{"formula": "Ru2FeV", "sg": "No. 225", "xc": "r²SCAN", "average Bader charge of V [e]": 1.18, "average Bader charge of Fe [e]": 0.51, "average Bader charge of Ru [e]": -0.85}
{"formula": "C12H4F6", "sg": "No. 15", "xc": "r2SCAN+rVV10", "me*[001] [m₀]": 5.4, "me* along b [m₀]": 14}